Calculated properties

- Q³ α-cristobalite SiO2(101) surface (4.9 SiOH nm⁻²), band of the rock of CH3 bonded to O (2 modes per cell) at the reacting site after the step O-H* + Hf(MeCp)2Me(OMe) → O-Hf(MeCp)Me(OMe)* + MeCpH, A_cell = 1.6 nm²: DFT-PBEsol (remark: not checked against measurements; the product may have lower forms; rough, from few k-points) infrared band strength per cell, summed over the two in-plane axes 200 km/mol